Simulation summary

We ran PBEsol ΔSCF on HSE06 geometries on an O atom (bonded to 4 Al at 1.89 to 2.03 Å; 2.3 Å from the defect's centre; 3.1 Å into the amorphous Al2O3 from the interface at the N face (000-1) of Al0.25Ga0.75N) at an O vacancy (charge +2; 1.7 Å into the amorphous Al2O3 from the interface at the N face (000-1) of Al0.25Ga0.75N) in a stack of Al2O3/Al0.25Ga0.75N(0001) interface (remark: atoms' shifts narrowly missed their lab check; one small model of the interface; the glass has partly ordered; includes a wider rearrangement of the stack) and found that its core-level O 1s binding-energy shift (relative to the mean line inside the amorphous Al2O3 without the defect) is 2.29 eV, its initial-state part of the O 1s shift (relative to the mean line inside the amorphous Al2O3 without the defect) is 2.56 eV and its final-state (screening) part of the O 1s shift (relative to the mean line inside the amorphous Al2O3 without the defect) is -0.27 eV.
When one CH4 molecule in GeS2 in the amorphous state (at one cell's lowest site, centred 3.13 Å from the nearest atom of the undisturbed glass, closest contact H to S 2.91 Å) is calculated with rev-vdW-DF2 on r2SCAN+rVV10 geometries (remark: not checked against measurements; a learned potential made the glass), the solution energy (from the free gas, negative if bound) is -0.19 eV.